{"formula": "Po1 S5 Se6 W6", "sg": "P31m, #157", "xc": "r2SCAN+D4", "bulk modulus B0 [GPa]": 49}
{"formula": "Mn3 Pb1 Pd6", "sg": "P4/mmm, #123", "xc": "r²SCAN", "bulk modulus B0 [GPa]": 139}
{"formula": "Al1 Ga3 O6", "sg": "R3, #146", "xc": "r²SCAN", "bulk modulus B0 [GPa]": 240}
{"formula": "Al3 In1 O6", "sg": "R3, #146", "xc": "r²SCAN", "bulk modulus B0 [GPa]": 225}